We ran r2SCAN on HSE06 geometries on a Sn dopant on a Ga site next to a vacant Ga site (Sn_Ga–Va_Ga) in cubic gallium arsenide (charge 0, spin 1, about Cs symmetry, nucleus: As with 4 Ga at 2.45 to 2.47 Å, 7.87 Å from the atom with the most spin, mean of 2 alike) (remark: probably depends on the cell's size) and found that its CQ(⁷⁵As) is 14.5 MHz and its net unpaired spin inside the atomic Voronoi polyhedron is 0.042 electrons.